Within DFT (PBEsol), NbAu6Ag (C2/m) is found to have a formation energy per atom of -0.07 eV per atom.

orthorhombic Ti₅Zr (Amm2, #38) was studied in PET-OMat-S (machine-learned potential), where its formation energy per atom equals 0.03 eV per atom.

orthorhombic ordered Mg₀.₂₅Hg₀.₅Zn₀.₂₅Se (Ama2, #40) was studied in DFT (LDA) (remark: doubtful: it includes the strain energy of another functional's geometry), where its formation energy per atom equals -0.54 eV per atom.

Within DFT (PBEsol), tetragonal CuPt₄Ni₃ (I4/mmm, #139) is found to have a formation energy per atom of -0.09 eV per atom.

Within PET-OMat-S (machine-learned potential), tetragonal FeAuPdMn (I-4m2, #119) is found to have a formation energy per atom of -0.02 eV per atom.

Within PET-OMAD-S (machine-learned potential), cubic Li₃VTe₄ (P-43m, #215) is found to have a formation energy per atom of -0.54 eV per atom.

tetragonal silver aluminum diselenide (AgAlSe₂) (P4₂/m, #84) was studied in SevenNet-0 (machine-learned potential), where its formation energy per atom equals -0.60 eV per atom.

Within DFT (PBEsol), rhombohedral Co₄MnVS₈ (R3m, #160) (remark: doubtful) is found to have a formation energy per atom of -0.59 eV per atom.